Calculated properties

With hybrid DFT (HSE06), we obtain for the (101̄0) PtCo₂Te₆ surface (P3̄1m) (11.6 Å thick film) (remark: doubtful: it includes the strain energy of another functional's geometry) a surface energy per unit area of 0.85 J m-2.
Calculations on the (110) BiGa₂In₆ surface (C2/m) (8.5 Å thick film) with hybrid DFT (HSE06) (remark: doubtful: it includes the strain energy of another functional's geometry) yield a surface energy per unit area of 0.35 J m-2.
With DFT (PBEsol), we obtain for the (101̄0) RhZnF₆ surface (R3̄) (4.3 Å thick film) a surface energy per unit area of 0.48 J m-2.
Calculations on the (010) ThLi₂K₂S₄ surface (C2/m) (4.1 Å thick film) with HISS (remark: doubtful: it includes the strain energy of another functional's geometry) yield a surface energy per unit area of 0.46 J m-2.
With r²SCAN+rVV10, we obtain for the (110) ZnMgSi₂O₆ surface (C2/c) (12.9 Å thick film) a surface energy per unit area of 1.19 J m-2.
Calculations on the (111) SnIn₃ surface (Pm3̄m) (8.1 Å thick film) with LDA (VWN) (remark: doubtful: it includes the strain energy of another functional's geometry) yield a surface energy per unit area of 0.47 J m-2.
Calculations on the (11-20) surface of SnHgS2 (P-3m1) (5.4 Å film) with hybrid DFT (HSE06) yield a surface energy per unit area of 0.34 J m-2.
With DFT (LDA), we obtain for the (110) surface of Ag2HgGeS2Te2 (Fmm2) (12.0 Å film) (remark: doubtful: it includes the strain energy of another functional's geometry) a surface energy per unit area of 0.36 J m-2.
Calculations on the (11-20) surface of TiNbMo4Ru2 (R-3m) (6.6 Å film) with hybrid DFT (HSE06) (remark: doubtful: it includes the strain energy of another functional's geometry) yield a surface energy per unit area of 2.71 J m-2.
Calculations on the (112̄0) AuMn₂N surface (R3̄m) (5.7 Å thick film) with PET-OMat-S (machine-learned potential) yield a surface energy per unit area of 1.41 J m-2.
Calculations on the (101̄0) PtPdSb₂ surface (P3̄m1) (14.3 Å thick film) with DFT (PBEsol) yield a surface energy per unit area of 0.77 J m-2.
Calculations on the (10-10) surface of CdCN2 (R-3m) (5.1 Å film) with DFT (r2SCAN) yield a surface energy per unit area of 1.06 J m-2.
Calculations on the (010) surface of MgCN₂ (magnesium cyanamide) (Pnma) (4.9 Å thick film) with r²SCAN+rVV10 yield a surface energy per unit area of 1.02 J m-2.
With PET-OMAD-S (machine-learned potential), we obtain for the (110) Ba₂CdAsBi surface (Cmc2₁) (13.7 Å thick film) a surface energy per unit area of 0.57 J m-2.
With DFT (r2SCAN), we obtain for the (110) ZnLaSi surface (I4₁md) (4.5 Å thick film) a surface energy per unit area of 1.16 J m-2.
Calculations on the (100) HgCs₂ClBr₃ surface (Immm) (10.9 Å thick film) with DFT (r2SCAN) yield a surface energy per unit area of 0.15 J m-2.
Calculations on the (010) surface of YScIr (Pnma) (12.7 Å film) with HISS (remark: doubtful: it includes the strain energy of another functional's geometry) yield a surface energy per unit area of 1.27 J m-2.
With PET-MAD-S 1.6 (machine-learned potential), we obtain for the (010) GaPdMg surface (Pnma) (4.2 Å thick film) a surface energy per unit area of 1.21 J m-2.
Calculations on the (100) GaCd₂AgS₄ surface (I4̄2m) (11.5 Å thick film) with hybrid DFT (HSE06) yield a surface energy per unit area of 0.62 J m-2.
With hybrid DFT (HSE06), we obtain for the (110) ordered Mg₀.₈Zn₀.₂Ag surface (P4/mmm) (9.2 Å thick film) (remark: doubtful: it includes the strain energy of another functional's geometry) a surface energy per unit area of 0.88 J m-2.
Calculations on the (100) Y₂Sc₂CSn₂ surface (I4/mmm) (11.2 Å thick film) with DFT (r2SCAN) yield a surface energy per unit area of 1.52 J m-2.
With hybrid DFT (HSE06), we obtain for the (010) surface of Pu (plutonium) (Fddd) (9.7 Å thick film) (remark: doubtful: it includes the strain energy of another functional's geometry) a surface energy per unit area of 1.89 J m-2.
Calculations on the (10-11) surface of TiNi6Ge6 (P6/mmm) (11.3 Å film) with MACE-MPA-0 (machine-learned potential) yield a surface energy per unit area of 1.29 J m-2.
Calculations on the (100) SnInCu₂ surface (Pmmn) (8.2 Å thick film) with DFT (PBEsol) yield a surface energy per unit area of 1.04 J m-2.